Simulation summary

1. P4/mmm FePt(001) on Pm-3m KMgF3(100): r2SCAN+rVV10 (remark: this method failed a lab check: work of separation) work of separation (WoS) 1.05 J m-2
2. cubic NdSe(100)/fcc Ag(100): r2SCAN+rVV10 work of separation (WoS) 1.39 J m-2, minimum interfacial distance 3.26 angstrom, interfacial contact potential -1.53 eV
3. bcc Ta(100)/orthorhombic ZnSiN₂(010): r2SCAN+rVV10 (remark: this method failed a lab check: work of separation) work of separation (WoS) 3.13 J m-2
4. tetragonal CdZnTe₂(100) [zincblende (110)]/tetragonal Ca₄Sb₂O(001): r2SCAN+rVV10 work of separation (WoS) 0.424 J m-2, minimum interfacial distance 2.93 angstrom, interface dipole potential step ΔV 0.850 eV
5. tetragonal Ba₄As₂O(001)/tetragonal AlInP₂(100) [zincblende (110)]: r2SCAN+rVV10 work of separation (WoS) 0.783 J m-2, minimum interfacial distance 2.52 angstrom, interface dipole potential step ΔV -1.82 eV
6. cubic YSe(100)/fcc Cu(100): r2SCAN+rVV10 work of separation (WoS) 1.60 J m-2, minimum interfacial distance 2.64 angstrom, interfacial contact potential -1.80 eV
7. L12 NbIr₃(111)/L12 VRh₃(111): r2SCAN+rVV10 work of separation (WoS) 6.07 J m-2, minimum interfacial distance 2.61 angstrom, interfacial contact potential 0.284 eV
8. hexagonal Ti₅Si₃(101̄0)/cubic YZn(110): r2SCAN+rVV10 work of separation (WoS) 3.18 J m-2, minimum interfacial distance 2.57 angstrom, interfacial contact potential 0.297 eV
9. Pnma TiSi(110) on P4/mmm FeNi(001): r2SCAN+rVV10 work of separation (WoS) 4.24 J m-2, minimum interfacial distance 2.23 angstrom, interfacial contact potential -0.431 eV
10. P4mm BaTiO3(110) on P21/c PrCuS2(110): r2SCAN+rVV10 work of separation (WoS) 1.02 J m-2, minimum interfacial distance 2.07 angstrom, interface dipole potential step ΔV -0.899 eV
11. Cmcm Pd3S(001) on R-3c Ni3C(10-14): r2SCAN+rVV10 work of separation (WoS) 3.55 J m-2, minimum interfacial distance 2.00 angstrom, interfacial contact potential 0.0808 eV
12. Im-3m Li(110) on Fm-3m ErAs(100): r2SCAN+rVV10 work of separation (WoS) 1.27 J m-2, minimum interfacial distance 2.62 angstrom, interfacial contact potential -0.862 eV
13. rhombohedral BaSiF₆(101̄0)/orthorhombic InOF(011): r2SCAN+rVV10 work of separation (WoS) 0.599 J m-2, minimum interfacial distance 2.26 angstrom, interface dipole potential step ΔV 0.221 eV
14. I4/mmm KAgO(101) on P63/mmc WSe2(0001): r2SCAN+rVV10 work of separation (WoS) 0.236 J m-2, minimum interfacial distance 3.10 angstrom, interface dipole potential step ΔV -1.08 eV
15. cubic HfPdSn(100)/rhombohedral AgScO₂(011̄2): r2SCAN+rVV10 work of separation (WoS) 1.84 J m-2, minimum interfacial distance 1.93 angstrom, interface dipole potential step ΔV 0.810 eV
16. cubic HfO₂(110)/cubic NbRuSb(110): r2SCAN+rVV10 work of separation (WoS) 1.96 J m-2, minimum interfacial distance 1.96 angstrom, interface dipole potential step ΔV -1.39 eV
17. cubic Ir(111)/rhombohedral SrZrN₂(101̄4): r2SCAN+rVV10 (remark: this method failed a lab check: work of separation) work of separation (WoS) 1.88 J m-2
18. fcc Al(100)/cubic K₂Pt(111): r2SCAN+rVV10 (remark: this method failed a lab check: work of separation) work of separation (WoS) 0.348 J m-2
19. half-Heusler ZrCoBi(110)/tetragonal AgInS₂(101): r2SCAN+rVV10 work of separation (WoS) 1.55 J m-2, minimum interfacial distance 2.20 angstrom, interface dipole potential step ΔV -1.34 eV
20. orthorhombic RbO(011)/cubic Si(100), fit 3: r2SCAN+rVV10 work of separation (WoS) 0.442 J m-2, minimum interfacial distance 3.46 angstrom, interface dipole potential step ΔV -3.01 eV
21. monoclinic Cu₂SiSe₃(010)/tetragonal BaTiO₃(110): r2SCAN+rVV10 work of separation (WoS) 1.37 J m-2, minimum interfacial distance 1.65 angstrom, interface dipole potential step ΔV 1.59 eV
22. bcc Li(100)/cubic Mo₃Ge(100): r2SCAN+rVV10 work of separation (WoS) 2.29 J m-2, minimum interfacial distance 2.52 angstrom, interfacial contact potential -1.03 eV
23. hexagonal AuSn(0001)/cubic LaMg₂(111), fit 4: r2SCAN+rVV10 work of separation (WoS) 2.95 J m-2, minimum interfacial distance 2.60 angstrom, interfacial contact potential 1.43 eV
24. cubic BP(110)/cubic ZnS(110): r2SCAN+rVV10 work of separation (WoS) 1.02 J m-2, minimum interfacial distance 1.93 angstrom, interface dipole potential step ΔV 0.889 eV